{"formula": "FePd2Cu", "sg": "P4/mmm, #123", "case": "uniaxial strain ε = -1.5% along [001]", "xc": "optPBE-vdW", "electronic density of states near the Fermi level (within about 0.2 eV) [states/eV per atom]": 0.731, "average Fermi velocity [10⁵ m/s]": 4.090, "degree of spin polarisation around EF [%]": -60.35, "highest spin magnetic moment among all atomic sites [μ_B]": 3.027, "strain energy per atom [meV per atom]": 0.540, "uniaxial stress (tension positive) [GPa]": -0.750}
{"formula": "PdAu3", "sg": "I4/mmm, #139", "xc": "OFR2", "electronic density of states near the Fermi level (within about 0.2 eV) [states/eV per atom]": 0.313, "total energy with respect to the Pmm2 structure [meV per atom]": -36.11}
{"formula": "CrB-type NbB", "sg": "Cmcm", "case": "+1.5% shear strain between [001] and [010]", "xc": "HSE", "electronic density of states near the Fermi level (within about 0.2 eV) [states/eV per atom]": 0.206, "average Fermi velocity [10⁵ m/s]": 6.533, "strain energy per atom [meV per atom]": 1.658, "shear stress component [GPa]": 3.153}
{"formula": "Mg3PtZn2", "sg": "P4/mmm, #123", "case": "using the Mg3PtAu2 cell parameters", "xc": "GGA-PBEsol", "electronic density of states near the Fermi level (within about 0.2 eV) [states/eV per atom]": 0.286, "direction-averaged Drude plasma frequency [eV]": 7.307, "ħω_p,ab [eV]": 7.339, "ħω_p,c [eV]": 7.243, "bulk resistivity × MFP, directional mean [10⁻¹⁶ Ω m²]": 10.18, "ρλ figure of merit for basal-plane transport [10⁻¹⁶ Ω m²]": 10.06}
{"formula": "fluorite-type AuIn2", "case": "uniaxial strain ε = -0.75% along [110]", "xc": "HSE", "electronic density of states near the Fermi level (within about 0.2 eV) [states/eV per atom]": 0.305, "average Fermi velocity [10⁵ m/s]": 13.78, "strain energy per atom [meV per atom]": 0.120, "uniaxial stress (tension positive) [GPa]": -0.343}
{"formula": "Mo2RhCu", "sg": "Pmmm, #47", "xc": "r²SCAN", "electronic density of states near the Fermi level (within about 0.2 eV) [states/eV per atom]": 0.657, "average Fermi velocity [10⁵ m/s]": 4.559, "Voigt–Reuss–Hill shear modulus [GPa]": 101.5, "VRH Young's modulus [GPa]": 268.7, "Poisson's ratio (Voigt–Reuss–Hill average)": 0.324, "longitudinal wave speed cL in a polycrystal [km s⁻¹]": 6.075}
{"formula": "D022 TaAl3", "sg": "I4/mmm, #139", "case": "under +1.5% shear between [100] and [001]", "xc": "HSE", "electronic density of states near the Fermi level (within about 0.2 eV) [states/eV per atom]": 0.107, "strain energy per atom [meV per atom]": 1.269, "shear stress component [GPa]": 1.730}
{"formula": "ZrFe5", "sg": "F-43m, #216", "case": "at 5 gigapascals", "xc": "GGA-PBEsol", "electronic density of states near the Fermi level (within about 0.2 eV) [states/eV per atom]": 0.945, "degree of spin polarisation around EF [%]": -25.63, "highest spin magnetic moment among all atomic sites [μ_B]": 2.817}